DFT results

Within DFT-r2SCAN, the 24 Ga atoms in amorphous InGaZnO4 of low density (5.53 g/cm³) (defect-free, quenched sample 3) (remark: such values missed their lab check; a learned potential made the glass) is found to have an all-site mean magnitude of C_Q (eQV_zz/h) for ⁷¹Ga of 16.0 MHz, a mean absolute value of C_Q (eQV_zz/h) for ⁷¹Ga in the 19 GaO4 units of 16.4 MHz and a mean absolute value of C_Q (eQV_zz/h) for ⁷¹Ga in the 5 GaO5 units of 14.6 MHz.